Simulation summary

anatase titanium dioxide [I41/amd, tetragonal], oxygen–titanium divacancy (V_{O}–V_{Ti}), ground-state structure at each charge state q | HSE06 (remark: it may have changed its form; not checked against measurements) | ΔEf (q = -2, EF = E_VBM) at a hydrostatic volume change ΔV/V0 = -1.5% 66 meV | change in defect formation energy at -2% biaxial strain in the (001) plane for charge state -2, with the Fermi level at the VBM 268 meV
CHCHCHCCH(ads) → CHCHCHC(ads) + CH(ads) on CoSi2(111) with Si termination | rev-vdW-DF2 (remark: this method missed its lab check; the surface itself rearranges) | transition-state energy relative to the adsorbed reactant 2.08 eV
a-HfO2, one H2 molecule, energetically preferred site in one glass model, centered 2.14 Å from the nearest atom of the unperturbed network, closest approach H–O at 2.08 Å | rev-vdW-DF2 on r²SCAN+rVV10 geometries (remark: not checked against measurements; a learned potential made the glass; bonds of the glass change; for the intact gas, which may also react with the glass) | incorporation energy E_inc (free-gas reference, negative means bound) 0.32 eV
gas-phase protolysis Ir(Me-amd)(CO)2 + N2H4 → Ir(NH2NH)(CO)2 + HMe-amd, HMe-amd: N,N'-dimethylacetamidine, Me-amd: N,N'-dimethylacetamidinate | PBE0-D3(BJ)//ωB97X-D3(BJ) (remark: the same calculation in ωB97M-V missed its lab check on activation energies; the saddle lies below the separated products) | H(TS) − H(separated reactants) at 298 K on the singlet (S = 0) surface -26.8 kJ mol⁻¹
tetragonal tungsten disilicide [I4/mmm, tetragonal], Ge replacing Si | PBEsol + defect scattering theory (remark: not checked against measurements; only the initial slope, as a whole at.% may add far less; may not be converged with the cell's size) | direction-averaged residual resistivity per atomic percent in the dilute limit 0.159 μΩ cm per at.%
low-density a-InGaZnO4 (ρ = 5.53 g/cm³), Ga atom (bonded to 5 O; 3.67 Å from the defect) at interstitial H (charge -1; as H on metal; nearest metals In at 1.9 Å, In at 2.0 Å, Zn at 2.2 Å, Ga at 3.2 Å and Zn at 3.3 Å) | LAK on r²SCAN geometries (remark: such values missed their lab check; a learned potential made the glass; usually not the lowest form at this charge) | ⁷¹Ga C_Q -23.1 MHz
an isolated pair of neutral Cd and Tl atoms, lowest electronic state found, spin-unrestricted | scalar-relativistic Hartree-Fock (remark: unlike r2SCAN's) | N↑ − N↓ at 1.6 Å separation 3 | N↑ − N↓ at 1.8 Å separation 3
cubic copper [Fm-3m, cubic], Cu-site Fe impurity at the edge dislocation (b = 1/2⟨110⟩), b = 1/2⟨110⟩, line direction ⟨112⟩, slip plane (111), defect spacing of 8.7 Å along the line | PBEsol | Fe nearest-neighbour distance in bulk 2.52 angstrom | Löwdin atomic charge on Fe (bulk) 0.14 e | Hirshfeld magnetic moment of Fe in the bulk 2.57 Bohr magnetons
the gas-phase reaction CH3CH(CH3)NHCCH → CH3CHCH2 + CHCNH2 | ωB97M-V//PBE0-D3(BJ) (remark: this method missed its lab check on main-group barriers) | transition-state enthalpy relative to reactants at 298 K, one step 289.5 kJ mol⁻¹
cubic sodium chloride [Fm-3m, cubic], decohesion between adjacent (110) planes, interlayer spacing 1.98 Å at the cut, mixed Na/Cl termination on both faces | r²SCAN+rVV10 on r²SCAN geometries (remark: not checked against measurements) | Griffith work of fracture after relaxation in a 1×1 in-plane cell (both fracture surfaces together) 0.957 J/m^2 | unrelaxed cleavage energy (total for both faces) 1.013 J/m^2 | peak cohesive stress in unrelaxed cleavage, approximated by the stress at r2SCAN's peak-stress opening 5.44 GPa
cubic molybdenum [Im-3m, cubic], (112)[-1-11] shear test under a steady hydrostatic tensile preload of 2 GPa, otherwise free to deform, stress and strain zeroed after preloading | r2SCAN | true shear stress τ at γ = 1.4% 1.85 GPa | true shear stress τ at γ = 3.5% 4.70 GPa | true shear stress τ at γ = 7% 9.11 GPa | true shear stress τ at γ = 10.5% 12.8 GPa | true shear stress τ at γ = 14% 15.3 GPa | true shear stress τ at γ = 15.8% 15.9 GPa
amorphous MoO3 with 4.1 OH per nm² (a model of molybdenum's native oxide), reaction Ru(tmm)(CO)3 → Ru(tmm)(CO)2* + CO (Ru(tmm)(CO)3 = tricarbonyl(trimethylenemethane)ruthenium) at a full inhibitor layer of 3-hexyne (bound by hexyne + H* → C6H11*; 2.7 per nm²), 1.46 nm² cell, gas at 10 Pa | transition-state theory on optB88-vdW//r²SCAN+rVV10 (remark: not checked against measurements; an unconfirmed saddle; one patch of a glass that a learned potential made; with estimated vibrations) | log10 of the site-normalised net rate (s⁻¹) at 150 °C, parallel reactions not considered -14.6 | log10 of the site-normalised net rate (s⁻¹) at 250 °C, parallel reactions not considered -11.8 | log10 of the site-normalised net rate (s⁻¹) at 350 °C, parallel reactions not considered -9.9
reaction Mo(N(CH3)2)* → Mo(CH3NCH2)* + H* on Si-terminated Mo5Si3(110) | harmonic transition-state theory on RPBE//rev-vdW-DF2 (remark: the barrier may be too low, as DFT didn't follow the whole path) | log10 of the rate constant of the forward reaction in s⁻¹ at 200 °C 4.5 | log10 of the rate constant of the forward reaction in s⁻¹ at 300 °C 5.9 | log10 of the rate constant of the forward reaction in s⁻¹ at 400 °C 7.0 | base-10 logarithm of the per-site reverse rate constant in s⁻¹ at 300 °C and unit coverages 12.5
gas-phase reaction [GaMe2(SH)]2 → 2 GaMe2(SH) | a collision-limit estimate on PBE0-D3(BJ) (remark: not checked against measurements) | log10(k∞,max/s⁻¹) at 200 °C 6.5 | log10(k∞,max/s⁻¹) at 300 °C 8.9 | log10(k∞,max/s⁻¹) at 400 °C 10.5
non-crystalline Ga-Zn oxide of metal composition Ga:Zn = 2:1, O atom (bonded to 2 Ga and 1 Zn at 1.81 to 1.96 Å), defect-free, melt-quenched sample 1 | r2SCAN (remark: such values missed their lab check; a learned potential made the glass) | ¹⁷O quadrupole coupling constant (C_Q) 5.21 MHz | quadrupolar asymmetry parameter ηQ 0.81
oxidative addition reaction Rh(CH2CHCH2)(CO)2 + Si2H6 → Rh(CH2CHCH2)(SiH3)2(CO)2 in the gas phase | ωB97X-D3(BJ) | first reactant's Hirshfeld charge on rhodium 0.16 e | silicon-silicon internuclear separation in the reacting bond of the second reactant 2.33 angstrom | MBO of the reacting Si–Si bond in reactant 2 0.95 | Hirshfeld charge of the reacting Si atom in the second reactant 0.2 e